1. Sr2Si5N8 in Pmn21: r2SCAN E_form -1.39 eV/atom